Al₃As₇Ga₄ (C2, no. 5), 62% unlike-species pairs, C2 ordering / rev-vdW-DF2 / theoretical direct band gap: 0.918 eV
C15H7Cl2N4O2 (P21/c), at 1 GPa / HSE12s / theoretical direct band gap: 0.481 eV / hole effective mass (harmonic mean over directions): 0.903 m0
Ag₂NaRbSe₂ (C2/m, no. 12) / evGW0@r2SCAN / theoretical direct band gap: 3.980 eV
H₄PtSr (Immm, no. 71), shear strain of +1.12% between the [001] and [100] directions / HSE06 / theoretical direct band gap: 2.944 eV / hole effective mass (harmonic mean over directions): 0.576 m0 / strain-induced change in total energy: 0.058 meV/atom / shear stress component: 0.133 GPa
C₁₂H₁₀Cl₂ZnN₂O₄ (P-1, no. 2) / DD-r2SCANH / theoretical direct band gap: 5.652 eV
gahnite (Al₂O₄Zn), -1% strain applied along the [110] axis / LAK / theoretical direct band gap: 5.004 eV
Ag₂Br₆Te (R-3, no. 148) / HSE06+D3(BJ) / theoretical direct band gap: 3.010 eV
HfS₄Sn (C2/m, no. 12) / LDA (remark: doubtful: the gap is so narrow that the bands may be crossed or inverted) / theoretical direct band gap: 0.585 eV
Zn6SnSSe6 (R3m) / HSE06 / theoretical direct band gap: 1.767 eV
Cl₅La₂Na₂Sb (I4/mmm, no. 139) / PBE0 / theoretical direct band gap: 1.134 eV
FeO₄Sb (I4₁md, no. 109), under biaxial strain of +2.4% in the (001) plane, other dimensions fixed / HSE06 / theoretical direct band gap: 2.804 eV / largest local magnetic moment (spin contribution): 4.184 μ_B / strain-induced change in total energy: 16.22 meV/atom / mean in-plane normal stress in the tension-positive convention: 9.178 GPa
CsAlTe2 (Ama2) / HSE06 / theoretical direct band gap: 3.075 eV
CdMg₄Se₃Te₂ (Cm, no. 8) / HISS / theoretical direct band gap: 2.888 eV / hole effective mass (harmonic mean over directions): 0.557 m0
O₆Pb₃Se (R-3, no. 148) / PBEsol / theoretical direct band gap: 1.569 eV
Zn6S3Se2Te (R3m), +1.5% shear strain between [0001] and [1-100] / r2SCAN / theoretical direct band gap: 0.770 eV
AgSe₂Y (C2/m, no. 12), biaxial ε∥ = -1.5%, (100) plane / TPSSh / theoretical direct band gap: 2.285 eV